First-principles data

Au1 Ta1 W1, (100)-oriented film, about 8 Å thick, with Pt for the outermost Au by DFT-PBEsol => mean nearest-neighbour distance 2.671 angstrom, geometric thickness (center to center of the outermost atoms) 6.644 angstrom, distance from a substituent to the closest unsubstituted atom of the slab 2.562 angstrom
AlGa2N3 in Cmc21, (100) surface, 9.5 Å film by DFT-r2SCAN => mean nearest-neighbour distance 1.877 angstrom, slab thickness between the outermost nuclei 7.824 angstrom, minimum atomic pair distance r_min 1.838 angstrom
orthorhombic Au1 Ca1 Ga1(100) slab in Imm2, no. 44, 4.5 Å film by DFT-r2SCAN => mean nearest-neighbour distance 2.752 angstrom, slab thickness between the outermost nuclei 2.599 angstrom, minimum atomic pair distance r_min 2.603 angstrom
Ca3 In2 Mg2, (001)-oriented film, about 10 Å thick (on the ordered crystal's own axes), with Ba for the outermost Ca by DFT-PBEsol => mean nearest-neighbour distance 3.162 angstrom, geometric thickness (center to center of the outermost atoms) 9.175 angstrom, distance from a substituent to the closest unsubstituted atom of the slab 3.520 angstrom
rhombohedral C1 Ti1 V1(11-20) slab in R3m, no. 160, 6.0 Å film by DFT-r2SCAN => mean nearest-neighbour distance 1.999 angstrom, slab thickness between the outermost nuclei 4.526 angstrom, minimum atomic pair distance r_min 1.936 angstrom
rhombohedral La2 Y3(11-20) slab in R-3m, no. 166, 5.4 Å film by DFT-r2SCAN => mean nearest-neighbour distance 3.432 angstrom, slab thickness between the outermost nuclei 3.649 angstrom, minimum atomic pair distance r_min 3.325 angstrom
hexagonal C1 N1 Ta2(11-20) slab in P-6m2, no. 187, 7.4 Å film by DFT-r2SCAN => mean nearest-neighbour distance 2.121 angstrom, slab thickness between the outermost nuclei 5.844 angstrom, minimum atomic pair distance r_min 2.014 angstrom
Au2 Ni1 Zn3, (101)-oriented film, about 9 Å thick (on the ordered crystal's own axes), with Ag for the outermost Au by DFT-PBEsol => mean nearest-neighbour distance 2.516 angstrom, geometric thickness (center to center of the outermost atoms) 7.421 angstrom, distance from a substituent to the closest unsubstituted atom of the slab 2.638 angstrom
hexagonal La1 Mg1 Zn1(10-10) slab in P-62m, no. 189, 12.7 Å film by DFT-r2SCAN => mean nearest-neighbour distance 2.930 angstrom, slab thickness between the outermost nuclei 11.60 angstrom, minimum atomic pair distance r_min 2.797 angstrom
rhombohedral As2 In5 N2 P1(11-20) slab in R3m, no. 160, 3.9 Å film by DFT-r2SCAN => mean nearest-neighbour distance 2.308 angstrom, slab thickness between the outermost nuclei 3.163 angstrom, minimum atomic pair distance r_min 2.053 angstrom
orthorhombic Ni1 Y3(001) slab in Pnma, no. 62, 9.4 Å film by DFT-PBEsol => mean nearest-neighbour distance 2.622 angstrom, slab thickness between the outermost nuclei 7.259 angstrom, minimum atomic pair distance r_min 2.528 angstrom
tetragonal Ga1 I5 Rb4(100) slab in I4, no. 79, 16.9 Å film by DFT-r2SCAN => mean nearest-neighbour distance 3.415 angstrom, slab thickness between the outermost nuclei 16.30 angstrom, minimum atomic pair distance r_min 2.938 angstrom
Cd1 Se5 Sn4, (001)-oriented film, about 15 Å thick ({100} on the underlying cubic axes), with Te for the outermost Se by DFT-PBEsol => mean nearest-neighbour distance 2.875 angstrom, geometric thickness (center to center of the outermost atoms) 12.30 angstrom, distance from a substituent to the closest unsubstituted atom of the slab 2.988 angstrom
orthorhombic Cl3 Mn1 Tl1(001) slab in Pnma, no. 62, 21.7 Å film by DFT-HSE06 => mean nearest-neighbour distance 2.634 angstrom, slab thickness between the outermost nuclei 20.84 angstrom, minimum atomic pair distance r_min 2.430 angstrom
trigonal As2 La1 Li3(10-10) slab in P-3m1, no. 164, 7.5 Å film by DFT-HSE06 => mean nearest-neighbour distance 2.562 angstrom, slab thickness between the outermost nuclei 6.367 angstrom, minimum atomic pair distance r_min 2.392 angstrom
VMnFeGa in F-43m, (110) surface, 8.0 Å film by DFT-r2SCAN (remark: doubtful) => mean nearest-neighbour distance 2.510 angstrom, slab thickness between the outermost nuclei 6.695 angstrom, minimum atomic pair distance r_min 2.408 angstrom
monoclinic S5 Sc5 Se1(100) slab in C2/m, no. 12, 10.9 Å film by DFT-r2SCAN => mean nearest-neighbour distance 2.511 angstrom, slab thickness between the outermost nuclei 9.560 angstrom, minimum atomic pair distance r_min 2.420 angstrom
Ir1 Ta1, (101)-oriented film, about 11 Å thick ({210} on the underlying cubic axes), with Pd for the outermost Ir by DFT-PBEsol => mean nearest-neighbour distance 2.701 angstrom, geometric thickness (center to center of the outermost atoms) 9.486 angstrom, distance from a substituent to the closest unsubstituted atom of the slab 2.715 angstrom
cubic N1 Ni6 Pd2(111) slab in Fm-3m, no. 225, 16.9 Å film by DFT-r2SCAN => mean nearest-neighbour distance 2.027 angstrom, slab thickness between the outermost nuclei 15.02 angstrom, minimum atomic pair distance r_min 1.841 angstrom
Ag1 Au1 In1, (001)-oriented film, about 9 Å thick, with Sn for the outermost Au by DFT-PBEsol => mean nearest-neighbour distance 2.947 angstrom, geometric thickness (center to center of the outermost atoms) 7.921 angstrom, distance from a substituent to the closest unsubstituted atom of the slab 3.106 angstrom
Cu3Si2 in R-3m, (10-11) surface, 4.6 Å film by DFT-r2SCAN => mean nearest-neighbour distance 2.343 angstrom, slab thickness between the outermost nuclei 3.617 angstrom, minimum atomic pair distance r_min 2.292 angstrom
monoclinic Fe2 Mn1 Pt8(001) slab in C2/m, no. 12, 11.8 Å film by DFT-r2SCAN => mean nearest-neighbour distance 2.614 angstrom, slab thickness between the outermost nuclei 10.99 angstrom, minimum atomic pair distance r_min 2.512 angstrom
MnFe6Al5, (010) film, about 12 Å thick ({110} on the underlying cubic axes), with Sn for the outermost Al by DFT-PBEsol => mean nearest-neighbour distance 2.430 angstrom, geometric thickness (center to center of the outermost atoms) 11.99 angstrom, distance from a substituent to the closest unsubstituted atom of the slab 2.594 angstrom
orthorhombic B1 Fe1 Ir1(010) slab in Fdd2, no. 43, 9.7 Å film by DFT-r2SCAN => mean nearest-neighbour distance 2.093 angstrom, slab thickness between the outermost nuclei 8.795 angstrom, minimum atomic pair distance r_min 2.010 angstrom
orthorhombic Al2 Hf1 Pd8(001) slab in Immm, no. 71, 18.2 Å film by DFT-r2SCAN => mean nearest-neighbour distance 2.581 angstrom, slab thickness between the outermost nuclei 16.31 angstrom, minimum atomic pair distance r_min 2.486 angstrom
hexagonal Cu6 La2 Sr1(10-10) slab in P6/mmm, no. 191, 19.1 Å film by DFT-r2SCAN => mean nearest-neighbour distance 2.674 angstrom, slab thickness between the outermost nuclei 17.10 angstrom, minimum atomic pair distance r_min 2.442 angstrom
LuAlO3 in Pnma, (001) surface, 10.2 Å film by DFT-r2SCAN => mean nearest-neighbour distance 1.941 angstrom, slab thickness between the outermost nuclei 9.379 angstrom, minimum atomic pair distance r_min 1.828 angstrom
CsRb4Br5 in I4/mmm, (110) surface, 13.9 Å film by DFT-HSE06 => mean nearest-neighbour distance 3.469 angstrom, slab thickness between the outermost nuclei 10.99 angstrom, minimum atomic pair distance r_min 3.436 angstrom
TaO2I in Cmcm, sheet, 1 layer by HSE06+D3 => mean nearest-neighbour distance 2.204 angstrom, geometric thickness (center to center of the outermost atoms) 7.306 angstrom, lattice parameter along the a axis 3.769 angstrom, cell parameter along the b axis 3.837 angstrom
orthorhombic Mo2 Ni1 Rh1(110) slab in Pmmm, no. 47, 8.8 Å film by DFT-r2SCAN => mean nearest-neighbour distance 2.572 angstrom, slab thickness between the outermost nuclei 6.588 angstrom, minimum atomic pair distance r_min 2.543 angstrom
Ag1 Rh2 Sn2, (100)-oriented film, about 11 Å thick (on the ordered crystal's own axes), with Pd for the outermost Rh by DFT-PBEsol => mean nearest-neighbour distance 2.709 angstrom, geometric thickness (center to center of the outermost atoms) 9.935 angstrom, distance from a substituent to the closest unsubstituted atom of the slab 2.655 angstrom
tetragonal Al5 Co3 Ni2(101) slab in P4/mmm, no. 123, 11.1 Å film by DFT-r2SCAN => mean nearest-neighbour distance 2.429 angstrom, slab thickness between the outermost nuclei 10.42 angstrom, minimum atomic pair distance r_min 2.357 angstrom